First-principles data

When Ag6RhBr12 [R-3] is calculated with r2SCAN+rVV10, the plasma frequency is 1.07 eV, the rms Fermi velocity is 1.57 ×10⁵ m/s, the resistivity times mean free path is 72.8 ×10⁻¹⁶ Ω m², the lowest plasma frequency is 0.47 eV, the highest plasma frequency is 1.27 eV and the resistivity times mean free path along best axis is 53.0 ×10⁻¹⁶ Ω m². When Ag2 Ca3 Ga9 [Immm, No. 71] is calculated with DFT (r2SCAN), the plasma frequency is 3.50 eV, the rms Fermi velocity is 7.33 ×10⁵ m/s, the resistivity times mean free path is 31.0 ×10⁻¹⁶ Ω m², the lowest plasma frequency is 2.71 eV, the highest plasma frequency is 4.35 eV and the resistivity times mean free path along best axis is 20.8 ×10⁻¹⁶ Ω m². When As2 Ba1 Cu6 [P4/mmm, No. 123] is calculated with DFT (r2SCAN), the plasma frequency is 4.36 eV, the rms Fermi velocity is 5.96 ×10⁵ m/s, the resistivity times mean free path is 17.6 ×10⁻¹⁶ Ω m², the lowest plasma frequency is 3.40 eV, the highest plasma frequency is 4.77 eV and the resistivity times mean free path along best axis is 15.3 ×10⁻¹⁶ Ω m². When Pd1 Sc1 Zn11 [C2/m, No. 12] is calculated with DFT (r2SCAN), the plasma frequency is 5.22 eV, the rms Fermi velocity is 6.52 ×10⁵ m/s, the resistivity times mean free path is 12.6 ×10⁻¹⁶ Ω m², the lowest plasma frequency is 4.97 eV, the highest plasma frequency is 5.65 eV and the resistivity times mean free path along best axis is 11.3 ×10⁻¹⁶ Ω m².